First-principles data

When Cu$_{Nb}$ in fergusonite gadolinium niobate (12.5% Cu doping) is calculated with r²SCAN, the total spin moment m$_s$ of the cell is 56 μB and the largest on-site spin moment is 6.933 μB.
We ran r²SCAN on Zn$_7$Ga$_3$ [P$\bar{1}$, #2] and found that its min. optical phonon freq. at Γ (imag. as negative) is 39.13 cm^-1.